Calculated properties

According to r²SCAN+rVV10, AgS$_{2}$ in Pnnm has a net magnetic moment μ of 0.0 μB per atom. At the r²SCAN+D4 level, In$_{4}$Se$_{3}$ (tetraindium triselenide) in P$\bar{3}$m1 shows a net magnetic moment μ of 0.0 μB per atom. At the DFT-r2SCAN level, La5Th3Ge6 in P1 shows a net magnetic moment μ of 0.0 μB per atom. At the DFT-r2SCAN level, Be$_{4}$MgSrAs$_{4}$ in P$\bar{3}$m1 shows a net magnetic moment μ of 0.0 μB per atom. At the DFT-r2SCAN level, NaBa3Cu5Ag in P21/m shows a net magnetic moment μ of 0.0 μB per atom. At the DFT-r2SCAN level, Fe6CoZn in P4/mmm shows a net magnetic moment μ of 2.2 μB per atom. At the DFT-r2SCAN level, Sn$_{2}$Ti$_{4}$C$_{3}$ in P$\bar{3}$m1 shows a net magnetic moment μ of 0.0 μB per atom. According to r²SCAN+rVV10, ordered Sr$_{0.75}$Ca$_{0.25}$Bi$_{3}$ in Pm has a net magnetic moment μ of 0.0 μB per atom. At the DFT-r2SCAN level, Lu2BeS4 in Pnma shows a net magnetic moment μ of 0.0 μB per atom. According to r²SCAN+U, Al3UMo4O20 in P1 has a net magnetic moment μ of 0.0 μB per atom. According to r²SCAN+rVV10, SiTe$_{4}$O$_{4}$F$_{20}$ in I$\bar{4}$ has a net magnetic moment μ of 0.0 μB per atom. At the DFT-r2SCAN level, Hf$_{7}$TeO$_{16}$ in P2$_{1}$ shows a net magnetic moment μ of 0.0 μB per atom. At the DFT-r2SCAN level, Pa$_{7}$TlO$_{19}$ in P$\bar{6}$c2 shows a net magnetic moment μ of 0.0 μB per atom. According to r²SCAN+U, Zn$_{15}$Ni$_{13}$Mn$_{2}$O$_{32}$H$_{2}$ in Cm has a net magnetic moment μ of 0.0 μB per atom. According to r²SCAN+rVV10, WTa$_{2}$Na$_{8}$Se$_{12}$ in Cc has a net magnetic moment μ of 0.0 μB per atom. At the DFT-r2SCAN level, Tm$_{11}$Sb$_{2}$Te$_{20}$ in P2/m (remark: 4f moments left out) shows a net magnetic moment μ of 0.0 μB per atom.